DFT results

crystal  case  theory  distance between the phosphorus solute and its closest copper neighbor [angstrom]  QTAIM charge of the P solute [e]  Voronoi volume of the P solute [Å3]
P at the fcc Cu Σ9 (114)[1-10] symmetric tilt GB  most energetically favourable site, 1 impurity atom per 1.08 nm²  r²SCAN  2.37  -0.55  11.3